{"formula": "zinc-blende ZnS", "sg": "F-43m", "case": "vacancy of S, charge +2, atom: S with 4 Zn at 2.25 to 2.38 Å, 3.8 Å from the defect", "xc": "PBEsol ΔSCF on r2SCAN geometries", "remark": "such values missed their lab check, which had only other elements", "S 2p core-level binding energy shift from the defect-free crystal [eV]": 0.84}
{"formula": "amorphous SiO2/monolayer MoS2 stack", "case": "S atom (bonded to 3 Mo at 2.38 to 2.40 Å; 2.2 Å from the defect's centre; 1.6 Å into the monolayer MoS2 from the interface) at an S vacancy with added 2 F (charge 0; 0.8 Å into the monolayer MoS2 from the interface) in a stack", "xc": "PBEsol ΔSCF on HSE06+D3(BJ) geometries", "remark": "atoms' shifts narrowly missed their lab check; one small model of the interface", "defect-induced shift in the S 2p binding energy of the same atom [eV]": 0.07, "initial-state part of the defect-induced S 2p BE shift (same atom, with vs. without the defect) [eV]": 0.13, "final-state (screening) contribution to the S 2p binding energy shift relative to the same atom in the defect-free structure [eV]": -0.06}